Computed values

Q: What does RPBE give for an O vacancy near the interface of SiO2 on the polar faces of 4H-SiC (3.5 Å into the amorphous SiO2 from interface 1, the Si face, (0001), of 4H-SiC against SiO2, total charge 0, reaction: Si-Si + H2 → Si-H + H-Si) (remark: one path at one site in one model; not checked against measurements)?
A: The ETS − EIS is 1.78 eV, the reverse reaction barrier is 2.67 eV and the reaction energy, ΔE is -0.90 eV.

Q: What does LAK on r2SCAN geometries give for a Ga atom (bonded to 4 O; 3.63 Å from the defect) at interstitial H (charge -1; as H on metal; nearest metals Zn at 1.7 Å, Ga at 1.7 Å, Zn at 2.7 Å, Ga at 3.2 Å and Ga at 3.2 Å) in amorphous form of InGaZnO4 (remark: such values missed their lab check; a learned potential made the glass; usually not the lowest form at this charge)?
A: The ⁷¹Ga NMR quadrupolar coupling parameter C_Q is 21.7 MHz.

Q: What does r2SCAN-D4/SMD//B3LYP-D4 with no outer waters give for the reaction [Sc(H2O)7]³⁺ + SO4²⁻ ⇌ [Sc(SO4)(H2O)5]⁺ + 2 H2O in aqueous solution (ligand, in any protonation state: sulfate) (remark: the same calculation in ωB97M-V/SMD missed its lab check; the method's mean absolute error on like measurements is 8.8 log units)?
A: The log10 of the stability constant at 25 °C is 19.7.

Q: What does r2SCAN give for Rh (Fm-3m) (constant hydrostatic P = −2 GPa, (111)[11-2] shear, other σij relaxed, stress and strain referenced to the state under P alone)?
A: The relative change in shear-plane spacing at 17.5% shear strain is 2.3 %.

Q: What does PBEsol ΔSCF on r2SCAN+rVV10 geometries give for a C atom (in C5HF6O2; bonded to 3 F and C; C-F 1.33 to 1.35 Å, C-C 1.56 Å) of reacted hexafluoroacetylacetone (enol) (split into C5HF6O2 (on Ga and O) and H (on O)) on bare (010)-oriented β-Ga2O3 surface (surface coverage 0.73 nm⁻²) (remark: not checked against measurements; the surface is metastable, as it has a lower form; other products may be lower)?
A: The chemical shift of the carbon 1s binding energy relative to carbon bound to 3 F and C in Hhfac vapour, with its heavy neighbours 1.32, 1.34, 1.35 and 1.54 Å away is -1.29 eV.

Task: estimate the a collision-limit estimate on r2SCAN-D4//PBE0-D3(BJ) with Lindemann falloff result for the gas-phase reaction SiI(CH3)3 → SiI(CH3)2 + CH3 (remark: not checked against measurements).
Answer: upper bound on the rate constant as log10(k/s⁻¹), 300 °C, 100 Pa N2 -12.7

Task: estimate the r2SCAN on HSE06 geometries result for an oxygen divacancy (V_O–V_O) in zircon-type HfSiO4 (charge +1, spin 1/2, about C2v symmetry, nucleus: O with 1 Si at 1.63 Å and 2 Hf at 2.03 to 2.28 Å, 5.48 Å from the atom with the most spin, mean of 2 alike) (remark: in a test radical the isotropic part was over 25% off the all-electron value).
Answer: ¹⁷O A_iso -7.04 MHz and ¹⁷O anisotropic hfi parameter (A∥ − a)/2 -0.57 MHz

Task: estimate the PBEsol on HSE06 geometries result for a Tc-for-Si substitution (Tc_Si) in alpha-quartz SiO2 (charge +2, spin 1/2, about C2 symmetry, nucleus: Si with 4 O at 1.58 to 1.74 Å, 3.28 Å from the atom with the most spin, mean of 2 alike).
Answer: Voronoi spin population of the atom 0.003 electrons

Task: estimate the r2SCAN ΔSCF on r2SCAN+rVV10 geometries result for a Hf atom (in Cl3Hf; bonded to 3 Cl, and to Si of the surface) of the adsorbed product of the step Si-H* + HfCl4 → Si-HfCl3* + HCl on (0001) face of SiC (4H polytype) in which every outermost silicon atom carries one hydrogen atom (surface coverage 1.02 nm⁻²) (remark: not checked against measurements; the product may have lower forms; less sure for a transition metal in a compound).
Answer: Hf 4f7/2 chemical shift referenced to the hafnium atom bonded to 4 Cl in the free HfCl4 molecule -1.99 eV, initial-state component of the Hf 4f7/2 binding energy shift with respect to Hf coordinated by 4 Cl atoms in gaseous HfCl4 -0.24 eV and final-state contribution to the Hf 4f7/2 core-level shift relative to Hf bonded to 4 Cl in gas-phase HfCl4 -1.75 eV

Task: estimate the ωB97M-V/SMD//B3LYP-D4 with 12 explicit outer waters plus a DLPNO-CCSD(T) correction found without them result for the reaction [Zn(NH3)3(H2O)3]²⁺ ⇌ [Zn(NH3)3(OH)]⁺ + 2 H2O + H⁺ in aqueous solution (remark: the same calculation in ωB97M-V/SMD missed its lab check; the method's mean absolute error on like measurements is 1.9 log units).
Answer: −log Ka at 25 °C 5.3

Task: estimate the HSE06-D3(BJ)//r2SCAN+rVV10 result for the reaction Cl* → Cl(g) (desorption of a radical) at a surface In atom on InP (001) (2x4 mixed-dimer reconstruction, otherwise clean) (next to an unterminated P atom, 2.77 nm² supercell) (remark: not checked against measurements).
Answer: energy of desorption 2.70 eV

Q: What does B3LYP-D4/C-PCM with no outer waters give for CoF2(H2O)4⁺ (aq) (octahedral, S = 0)?
A: The highest vibrational wavenumber in the harmonic approximation is 3772 cm⁻¹.

Task: estimate the r2SCAN+rVV10 on rescaled PBEsol geometries result for the close-packed steps (A and B in turn) on the (0001) surface of Ru (P63/mmc) (unreconstructed, one layer high) (remark: this method missed its lab check; not converged with the slab's thickness or the k-mesh).
Answer: E_step per unit length (extrapolated to L → ∞ from terrace widths L = 4.7–14.0 Å) 227.1 meV/Å

Q: What does ωB97M-V//ωB97X-D3(BJ) give for the gas-phase dissociative electron attachment e⁻ + Ga(NHMe)3 → Ga(NHMe)2⁻ + NHMe (remark: not checked against measurements)?
A: The thermochemical reaction threshold ΔE(0 K) is 1.90 eV.

Q: What does RPBE ΔSCF on r2SCAN+rVV10 geometries give for a surface Ir atom (bonded to 9 Ir, and to C of the adsorbate; 0.2 Å above the adsorbate-free surface's top heavy atom; one of 2 alike) beside intact adsorbed benzotriazole on adsorbate-free Ir (111) facet (surface coverage 0.98 nm⁻²) (remark: its lab check passed, but had no case like this)?
A: The BE(Ir 4f7/2) relative to the Fermi edge with single-line experimental calibration is 60.41 eV and the Ir 4f7/2 binding energy shift relative to the substrate peak is -0.39 eV.

Task: estimate the B3LYP-D4/C-PCM result for the first transition state in the aqueous cleavage of the Si-N bond of Si(OH)3-N(SiH3)2 (a cluster model of silicon nitride) by HO2⁻ (keeping its O-O bond) (3 further explicit waters, etchant at 1 mol/L, associative path; at this point: Si-O forms).
Answer: Si–N distance to the leaving group 1.734 angstrom, imaginary frequency (absolute value) 99 cm⁻¹, forming Si–O bond distance 2.389 angstrom and angle between the forming bond and the leaving-group bond 82 degrees

Q: What does binary-encounter-Bethe (BEB) theory on Hartree-Fock orbitals with an ωB97M-V threshold give for gaseous MoCp2Cl2 (name: dichlorobis(cyclopentadienyl)molybdenum) (remark: not checked against measurements; Hartree-Fock's electronic state may differ from DFT's)?
A: The electron-impact total ionization cross section (TICS) at 50 eV is 31.3 Å², the electron-impact total ionization cross section (TICS) at 70 eV is 32.9 Å², the electron-impact total ionization cross section (TICS) at 100 eV is 31.8 Å², the electron-impact total ionization cross section (TICS) at 200 eV is 25.0 Å², the electron-impact total ionization cross section (TICS) at 500 eV is 14.6 Å² and the electron-impact total ionization cross section (TICS) at 1000 eV is 8.82 Å².

Q: What does rev-vdW-DF2 give for the formation of SiH3SiHSiH3* and H* from Si3H8* on the Ni/Si-terminated NiSi(111) slab at an initial coverage of 2.6 Si* per nm² (1.16 nm² surface supercell) (remark: not checked against measurements)?
A: The ΔrE for separately adsorbed species is -0.84 eV.

Task: estimate the r2SCAN result for the Σ65 (740)[001] symmetric tilt grain boundary in diamond-cubic Si (remark: not checked against measurements).
Answer: work of separation 2.62 J m⁻²

Task: estimate the B3LYP-D4/C-PCM result for the intermediate in the aqueous cleavage of the Si-N bond of Si(OH)3-NHSiH3 (a cluster model of silicon nitride) by water (helped by HF) (3 further explicit waters, etchant at 1 mol/L, associative path; at this point: adduct).
Answer: Si–N distance to the leaving group 1.964 angstrom

Q: What does r2SCAN+rVV10//rev-vdW-DF2 give for Cp adsorbed on Si-terminated CoSi2(111) precovered with 2.0 Co(Cp) per nm² (1.49 nm² surface supercell) (remark: the same calculation in rev-vdW-DF2 missed its lab check on clean surfaces; the clean surface's cell may differ in width)?
A: The adsorption energy difference from the bare surface (positive if weaker) is 0.66 eV.

Task: estimate the rev-vdW-DF2//r2SCAN+rVV10 result for the reaction O-H* + Ru(EtCp)2 → O-Ru(EtCp)* + EtCpH (Ru(EtCp)2 = bis(ethylcyclopentadienyl)ruthenium) at a full inhibitor layer of (dimethylamino)trimethylsilane (bound by SiMe3(NMe2) + H* → SiC3H9* + C2H7N; 2.7 per nm²), less one molecule per cell, on amorphous Al2O3 with 7.2 OH/nm² (1.11 nm² surface unit cell) (remark: not checked against measurements; an unconfirmed saddle; one patch of a glass that a learned potential made; the slab has a lower form).
Answer: energy of the transition state with respect to the separated reactants 2.03 eV, Ea from the adsorbed state 2.86 eV and increase in TS energy caused by the inhibitor, relative to the uninhibited surface, each at its best site 1.09 eV

Q: What does B3LYP-D4/C-PCM give for the second intermediate in the aqueous cleavage of the Si-O bond of Si(OSiH3)2F-OSiH3 (a cluster model of SiO2) by two HF (3 further explicit waters, etchant at 1 mol/L, its parts already together, associative path; at this point: adduct)?
A: The Si–O distance to the leaving group is 1.907 angstrom.

Q: What does RPBE give for the fcc Au(111) / bcc W(110) junction (listed bottom to top, 14:15 surface-cell match, strain ≤ 1.3%, close-packed rows parallel) (remark: the same calculation in r2SCAN missed its lab check; an idealized interface)?
A: The work of adhesion between lower gold and upper tungsten is 2.55 J m⁻².